First-principles data

r2SCAN+rVV10 predicts that BaInAlTe4 (P4/nbm, #125) has a volume of 35.7 Å³ per atom.
HSE06 gives SrCa2Sb2 (P-3m1, #164) a calculated minimum vertical gap between the valence and conduction bands of 2.38 eV.